| Compound | System | Method | Remark | log10(k/s⁻¹) from the adsorbed state at 100 °C | log10(k/s⁻¹) from the adsorbed state at 200 °C | log10(k/s⁻¹) from the adsorbed state at 300 °C | log10(k/s⁻¹) from the adsorbed state at 400 °C |
|---|---|---|---|---|---|---|---|
| NH2/NH-terminated β-Si3N4(0001) (6.0 NH2 nm⁻², 6.0 NH nm⁻²) | reaction N-H* + FeCp2 → N-Fe(C5H5)* + CpH (first ligand exchange), cell cross-section 1.50 nm² parallel to the surface | transition-state theory on ωB97M-V//r²SCAN+rVV10 | r2SCAN+rVV10 missed its lab check on barriers; a spin crossing wasn't calculated; its electronic state is in doubt | -22.2 | -14.6 | -9.7 | -6.2 |